Within r2SCAN+rVV10, La3AlO (Pm-3m) is found to have an incompressibility of 73 GPa. Within r2SCAN, ordered Ga₀.₅Al₀.₅Sb (I4̄2d, tetragonal) is found to have an incompressibility of 55 GPa. Ca5Si3 (I4/mcm) was studied in r2SCAN, where its incompressibility equals 43 GPa. Within r2SCAN, Zr₂NiP (P2₁/m, monoclinic) is found to have an incompressibility of 162 GPa.